Simulation summary

| formula | space group | case | method | remark | result |
|---|---|---|---|---|---|
| Zr2TiO4 | Fmmm, orthorhombic | - | PBEsol | - | reflectance at 589 nm 65.23 %; refractive index at 589 nm 2.138; refractive index at 193 nm 2.318; extinction coefficient at 193 nm 0.653 |
| InAlTe3 | R3m, rhombohedral | 2D sheet, 2-layer stack | r²SCAN+D3(BJ) | - | computed band gap 0.00 eV |
| Cs7RbAs2I2 | Pm, monoclinic | - | PBEsol | - | volume 55.4 Å³/atom |
| MnFe2Co3(010) surface | Cmmm, orthorhombic | film 6.0 angstroms in thickness | PBEsol | - | surface energy 2.64 J/m2 |
| TiNbMo(11-20) surface | P3m1, trigonal | film 8.9 angstroms in thickness | PBEsol | - | surface energy 2.41 J/m2 |
| AgAl5 | P3m1 | neutral Al vacancy (site 2 of 10), 48-atom cell, Al-rich | r²SCAN | - | formation energy 0.44 eV |
| AuAgF6 | R-3, rhombohedral | Hg_Au defect, on 1 of 4 sublattice sites | HLE17 | doubtful: the moment doesn't fit the electron count, so bands are partly filled on this k-mesh | net spin moment of the cell 2.482 μB; largest spin moment on one atom 0.328 μB |
| InGa2Al2N5 | Imm2, orthorhombic | neutral V_Ga defect, 30-atom host supercell | HSE06 | - | mean outward shift of the defect site's first shell of neighbours 0.206 Å; largest shift of a host atom 0.249 Å |